rhombohedral Sr$_8$Fe$_2$Sb$_2$O$_7$ in R$\bar{3}$m
functional: r2SCAN meta-GGA
remark: the magnetic order is undecided
magnetic moment: 0.3 Bohr magnetons per atom

hexagonal GdZnGa in P6$_3$/mmc
functional: r2SCAN meta-GGA
magnetic moment: 2.5 Bohr magnetons per atom

orthorhombic Cu$_2$MnSiTe$_4$ in Pmn2$_1$
functional: r2SCAN meta-GGA
magnetic moment: 0.0 Bohr magnetons per atom

tetragonal lithium hexafluoromolybdate(IV) in P4$_2$/mnm
functional: DFT (PBE)
magnetic moment: 0.2 Bohr magnetons per atom

Mn4TaS8 in C2/m
functional: r2SCAN meta-GGA
remark: the magnetic order is undecided
magnetic moment: 0.1 Bohr magnetons per atom

LaAuAl in Cmc21
functional: r2SCAN meta-GGA
magnetic moment: 0.0 Bohr magnetons per atom

monoclinic K$_3$SiCl$_6$ in C2/m
functional: r2SCAN+rVV10
magnetic moment: 0.0 Bohr magnetons per atom

Tl4Ge3Br12 in I4/mmm
functional: HSEsol
magnetic moment: 0.0 Bohr magnetons per atom

monoclinic AgCu(NO$_2$)$_2$ in C2/m
functional: r2SCAN meta-GGA
magnetic moment: 0.0 Bohr magnetons per atom

tetragonal CaFe$_2$S$_4$ in I422
functional: r2SCAN meta-GGA
magnetic moment: 0.0 Bohr magnetons per atom

GdNiZnGa3 in Cmcm
functional: r2SCAN meta-GGA
magnetic moment: 0.0 Bohr magnetons per atom

Li2PtPb in Fm-3m
functional: r2SCAN meta-GGA
magnetic moment: 0.0 Bohr magnetons per atom

rhombohedral BiFe$_3$O$_6$ in R3
functional: r2SCAN+U
magnetic moment: 0.5 Bohr magnetons per atom

Li6AsI3 in P63mc
functional: r2SCAN+D4
magnetic moment: 0.0 Bohr magnetons per atom

HoPd2Si2 in #139
functional: r2SCAN meta-GGA
remark: 4f moments left out
magnetic moment: 0.0 Bohr magnetons per atom

cubic Sc$_3$Ni$_2$Si in Fd$\bar{3}$m
functional: r2SCAN meta-GGA
magnetic moment: 0.1 Bohr magnetons per atom

tetragonal YbUO$_4$ in P4/mbm
functional: r2SCAN meta-GGA
magnetic moment: 0.0 Bohr magnetons per atom

orthorhombic MgCuZn in Imma
functional: r2SCAN meta-GGA
magnetic moment: 0.0 Bohr magnetons per atom

tetragonal Bi$_4$Th$_3$O$_8$S$_4$ in I4/mmm
functional: r2SCAN+rVV10
magnetic moment: 0.0 Bohr magnetons per atom

monoclinic Cs$_4$NiO$_5$ in Cm
functional: r2SCAN+U
remark: the magnetic order is undecided
magnetic moment: 0.1 Bohr magnetons per atom

tetragonal K$_2$La$_2$O$_2$Br$_5$ in I4/mmm
functional: r2SCAN meta-GGA
magnetic moment: 0.0 Bohr magnetons per atom

Ba2SrPuO6 in P21/c
functional: r2SCAN meta-GGA
remark: the magnetic order is undecided
magnetic moment: 0.0 Bohr magnetons per atom

CsYbI3 in Pnma
functional: r2SCAN meta-GGA
magnetic moment: 0.0 Bohr magnetons per atom

Rb2TaAgPo4 in Fddd
functional: r2SCAN+rVV10
magnetic moment: 0.0 Bohr magnetons per atom